With ωB97M-V//r²SCAN+rVV10, we obtain for the reaction Si2H6 → SiH3* + SiH3* on a-HfO<sub>2</sub> with an OH site density of 6.7 sites/nm² (1.19 nm² supercell) (remark: r2SCAN+rVV10 missed its lab check on barriers; one patch of a glass that a learned potential made; other bonds change too) a reaction barrier from the adsorbed state of 0.88 eV and a transition-state energy relative to the separated reactants of 0.21 eV.